DFT results

GFN1-xTB (tight binding) run on CuAgBr2 (P-4m2) (remark: doubtful: the cell and its end members may not have kept one structure) finished: CuBr–AgBr mixing energy (F-43m endmembers as reference) = -15.15 meV per atom